## RbKRu2S4 (space group C2)
r2SCAN+rVV10 results
mean Bader charge on rubidium atoms: 0.81 e
mean Bader charge on potassium atoms: 0.84 e
mean Bader charge on ruthenium atoms: 0.54 e
mean Bader charge on sulfur atoms: -0.68 e

## VRh2Cu (space group Fm-3m)
DFT (r2SCAN) results
mean Bader charge on vanadium atoms: 1.29 e
mean Bader charge on rhodium atoms: -0.67 e
mean Bader charge on copper atoms: 0.06 e

## thorium monoantimonide (space group Fm$\bar{3}$m, cubic)
r2SCAN+rVV10 results
mean Bader charge on thorium atoms: 1.71 e
mean Bader charge on antimony atoms: -1.71 e

## MgTiNi2 (space group P4/mmm)
DFT (r2SCAN) results
mean Bader charge on magnesium atoms: 1.55 e
mean Bader charge on titanium atoms: 1.38 e
mean Bader charge on nickel atoms: -1.46 e

## Pt$_{2}$Ni$_{7}$Ca$_{3}$ (space group R$\bar{3}$m, rhombohedral)
DFT (r2SCAN) results
mean Bader charge on calcium atoms: 1.32 e
mean Bader charge on nickel atoms: -0.34 e
mean Bader charge on platinum atoms: -0.78 e

## Tm2Re3Si5 (space group P4/mnc)
DFT (r2SCAN) results
mean Bader charge on thulium atoms: 1.63 e
mean Bader charge on rhenium atoms: -0.86 e
mean Bader charge on silicon atoms: -0.14 e

## CoMg$_{2}$LaSr (space group P4/mmm, tetragonal)
DFT (r2SCAN) results
mean Bader charge on strontium atoms: 1.11 e
mean Bader charge on lanthanum atoms: 0.75 e
mean Bader charge on magnesium atoms: 0.67 e
mean Bader charge on cobalt atoms: -3.20 e

## ZnIr$_{2}$B (space group P6$_{3}$/mmc, hexagonal)
DFT (r2SCAN) results
mean Bader charge on iridium atoms: -0.41 e
mean Bader charge on zinc atoms: 0.46 e
mean Bader charge on boron atoms: 0.37 e